HSE06 on r²SCAN+rVV10 geometries gives tantalum substituted on the hafnium site at the 180° domain wall on (010) in ferroelectric Pca2_1 HfO$_{2}$ (tetragonal mode preserved across the wall, polar layers in registry, charge state +1, defect at (0, 0, 0) in the nonpolar parent cell, one defect per 53 Å² of wall) (remark: not checked against measurements; uncorrected for its images' field, which can attract the wall) an E$_{b}$ to the domain wall (positive if attractive) of 0.212 eV and an absolute energy difference between the two domains of 0.000 eV.

LAK on r²SCAN geometries gives an O atom (bonded to 2 In and 1 Zn; 3.90 Å from the defect) at interstitial H (charge -1; as a hydroxyl; nearest metals Zn at 2.6 Å, In at 2.6 Å, In at 2.7 Å, Ga at 3.0 Å and In at 3.4 Å) in amorphous InGaZnO4 (cooled at 270 K/ps) (remark: such values missed their lab check; a learned potential made the glass; metals trap two of the electrons, and in HSE06 such forms are almost never as stable as charge +1) a C_Q (e²qQ/h) of ¹⁷O of 4.51 MHz.

rev-vdW-DF2 gives an ordered monolayer of the thiol C12H10S (R-SH → RS* + H*, R = biphenyl-4-yl, H* on a surface anion) on bare Cu2O(111) (3.23 molecules per nm², 1 per cell) (remark: this kind of calculation missed its lab check; such tilts were far too large; a non-stoichiometric surface may be more stable; includes a rearrangement of the surface) a chain tilt with respect to the substrate normal of 48 degrees.

HSE06 (relaxed in HSE06) + transition-state theory with r²SCAN prefactors gives oxygen vacancy in amorphous indium–zinc oxide (In:Zn atomic ratio 1:1) (162-atom model no. 5) (remark: a learned potential made the glass; not checked against measurements; the highest saddle's energy is only estimated; corrected for the glass's own relaxation) a log10 of the defect diffusivity in cm²/s, charge +2, 100 °C of -17.7, a log10 of the defect diffusivity in cm²/s, charge +2, 200 °C of -14.5, a log10 of the defect diffusivity in cm²/s, charge +2, 300 °C of -12.5 and a log10 of the defect diffusivity in cm²/s, charge +2, 400 °C of -11.0.

PBEsol on r²SCAN+rVV10 geometries gives a short-circuited CoSi$_{2}$(001)/Hf$_{0.5}$Zr$_{0.5}$O$_{2}$(001)/CoSi$_{2}$(001) capacitor with a ferroelectric Pca2_1 film and Si-terminated electrodes (8 cation planes thick, ordered alloy, fluorite-type CoSi2 strained to fit the film, abrupt single-domain model, polarization counted from cubic fluorite, with 1 O removed for each outermost cation at its top interface, polarized away from the top interface) (remark: not checked against measurements; the electrode is strained by up to 5.1%) an electron barrier shift ΔΦ$_{e}$ at the upper interface (nonstoichiometric minus stoichiometric) of -0.02 eV.

HSE06 on r²SCAN+rVV10 geometries gives Al substituting for Zr paired with an O vacancy at the 180° domain wall on (010) in polar orthorhombic (Pca2₁) ZrO$_{2}$ (tetragonal distortion in antiphase across a Pbca-like boundary, polar layers not offset, net charge +1, pair at nonpolar parent coordinates (0, 0, 0) and (0.25, -0.25, 0.25), O site of coordination number 3, 54 Å² of boundary per pair) (remark: not checked against measurements; uncorrected for its images' field, which can attract the wall) an E$_{b}$ to the domain wall (positive if attractive) of -0.003 eV and an absolute energy difference between the two domains of 0.001 eV.

r²SCAN-D4//ωB97X-D3(BJ) predicts that the gas-phase dissociative electron attachment e⁻ + Mo(NtBu)2Br → Mo(NtBu)Br⁻ + NtBu (remark: not checked against measurements) has a 0 K thermochemical limit for the reaction of 3.50 eV.

RPBE-D3//r²SCAN+rVV10 predicts that CF$_{4}$ precursor or reactant on a fluorinated α-Al$_{2}$O$_{3}$(0001) surface with 15.3 bridging fluorine atoms per nm² (adsorbed as the whole molecule, 0.73 per square nanometre) (remark: not checked against measurements) has a binding energy to the surface (negative if bound) of -0.11 eV.